First-principles data

When the (100) surface of PdAu2Zn6 in C2/m (8.3 Å film) is calculated with r2SCAN meta-GGA, the specific surface energy is 1.20 J/m².